When Au (Fm-3m) is measured, the longitudinal speed of sound is 3240 m/s (293 K, hard drawn), the transverse speed of sound is 1.2 km/s (approximate) and the Debye temperature is 165 K (low-temperature value). When Au (fcc, Fm-3m) is measured, the Poisson's ratio is 0.44. hcp Au (P63/mmc) was studied in HISS, where its elastic stiffness coefficient c33 equals 215.2 GPa, its elastic stiffness coefficient c44 equals 25.13 GPa, its isotropic Poisson ratio (VRH) equals 0.402, its longitudinal acoustic velocity (polycrystalline average) equals 3.197 km s⁻¹, its transverse acoustic velocity v_T in polycrystalline form equals 1.297 km s⁻¹ and its θ_D^el equals 168.3 K.